Computed values

| formula | space group | case | method | remark | result |
|---|---|---|---|---|---|
| WMoO6 | P4mm | Ta substituting for Mo, 1 in 4 | r²SCAN | doubtful | total spin moment per cell 0.109 Bohr magnetons; largest local spin magnetic moment μ_spin 0.009 Bohr magnetons |
| Sn2GeS3Se3 | P31m | - | PBE+D3(BJ) | - | conduction-band effective mass 0.32 m_e |
| Ti2Tl2AsPSe10 | Cm, monoclinic | isolated sheet, 2-layer stack | HSE | - | calculated min. direct gap 1.681 eV |
| orthorhombic PbCsBr3 | - | (010) slab, 4.5 Å thin film | GGA-PBEsol | - | electron affinity (EA) 2.54 eV |
| Ta2ZrC3 | Pmmm, orthorhombic | neutral carbon interstitial, vs. pure elements, 24 atoms/cell | GGA-PBE | - | energy of formation 4.53 eV |
| Rh2LiAs | Fm-3m, cubic | (110) slab, 4.1 Å thin film | BLYP | - | density of electronic states g(E) within roughly 0.2 eV on either side of the Fermi level 0.836 states/eV per atom |
| 3R-WS2 | R3m, rhombohedral | substitutional chlorine impurity at the sulfur site (site 1 of 2), site fraction 1/32 | PBE+D3(BJ) | - | substitution energy 1.75 eV |
| hexagonal-diamond Ge | P63/mmc | neutral Ge interstitial, 48-atom cell, from the pure elements | LDA | doubtful: it includes the strain energy of another functional's geometry | energy of formation 2.86 eV |
| SnPtS4 | P2/m | neutral S vacancy (next to 1 Pt and 2 Sn), 24-atom cell | LDA | - | calculated width of the largest electronic gap close to E_F 0.715 eV; calculated energy separation between the highest filled and lowest empty states 0.715 eV |
| ordered W0.5Mo0.5Se2 | C2/m, monoclinic | isolated sheet, 2-layer stack | r2SCAN+D3(BJ) | - | average nearest-neighbor distance ⟨d_NN⟩ 2.527 angstrom; vertical height h between the lowest and highest atoms 9.875 angstrom; mean layer spacing 6.549 angstrom |
| AgNi | - | slab cut parallel to the (110) plane, thickness ~8 Å, Au replacing the outermost Ag atoms | GGA-PBEsol | - | net spin moment 0.19 μB/atom |
| beta-Si3N4 | P63/m | neutral Si vacancy, 42-atom cell, Si-rich | optB88-vdW | doubtful: it includes the strain energy of another functional's geometry | energy of formation 11.24 eV |